{"formula": "bare TiN(100)", "case": "reaction [C4H7O2]* + Mo(CO)6 → [C4H7O2]Mo(CO)5* + CO at a full inhibitor layer of butanoic acid (bound by nPrCOOH → C4H7O2* + ½ H2; 5.6 per nm²), 1.78 nm² cell, gas at 10 Pa", "xc": "transition-state theory on rev-vdW-DF2//r2SCAN+rVV10", "remark": "not checked against measurements; from a constrained structure, not a true saddle; the final products' energy is unknown; with estimated vibrations", "base-10 logarithm of the per-site net rate in s⁻¹ at 150 °C, assuming no competing reactions": -74.1, "base-10 logarithm of the per-site net rate in s⁻¹ at 250 °C, assuming no competing reactions": -60.3, "base-10 logarithm of the per-site net rate in s⁻¹ at 350 °C, assuming no competing reactions": -50.9}
{"formula": "amorphous HfO2 surface bearing 6.7 OH groups per nm²", "case": "reaction O-[C5H13O2Si]* + Hf(NEtMe)4 → O-Hf(NEtMe)3* + [C5H13O2Si]NEtMe* (Hf(NEtMe)4 = tetrakis(ethylmethylamido)hafnium) at a full inhibitor layer of trimethoxy(propyl)silane (bound by Si(nPr)(OMe)3 + H* → SiC5H13O2* + CH4O; 2.5 per nm²), less one molecule per cell,, lateral cell area 1.19 nm², under 10 Pa of gas", "xc": "transition-state theory on HSE06-D3(BJ)//r2SCAN+rVV10", "remark": "not checked against measurements; a by-product's leaving isn't counted; an unconfirmed saddle; crowded by its periodic images; one patch of a glass that a learned potential made; other bonds change too; the product can fall back, so it assumes a further step that takes 1 s; with estimated vibrations", "base-10 logarithm of the per-site net rate in s⁻¹ at 250 °C, assuming no competing reactions": -16.9, "base-10 logarithm of the per-site net rate in s⁻¹ at 350 °C, assuming no competing reactions": -17.1}
{"formula": "clean (111) surface of copper", "case": "reaction C6H9* + H2O → BuCCH + OH* at a full inhibitor layer of 1-hexyne (bound by BuCCH → C6H9* + ½ H2; 6.1 per nm²), lateral cell area 1.48 nm², under 10 Pa of gas", "xc": "transition-state theory on rev-vdW-DF2//r2SCAN+rVV10", "remark": "r2SCAN+rVV10 missed its lab check on layers' densities and losses; other bonds change too", "Arrhenius activation energy for desorption of the gaseous product at 250 °C [eV]": 1.13, "log10 of the first-order rate constant for desorption of the gaseous product in s⁻¹ at 250 °C": 8.9}
{"formula": "amorphous SiO2 surface bearing 4.1 OH groups per nm²", "case": "bis(ethylcyclopentadienyl)ruthenium adsorbed on a full inhibitor layer of octylphosphonic acid (bound by OctPO3H2 + OH* → PC8H18O3* + H2O; 4.1 per nm²), 1.45 nm² supercell", "xc": "transition-state theory on rev-vdW-DF2//r2SCAN+rVV10", "remark": "not checked against measurements; one patch of a glass that a learned potential made; the slab has a lower form; with estimated vibrations", "log10 of the first-order rate constant for molecular desorption in s⁻¹ at 150 °C": 12.7}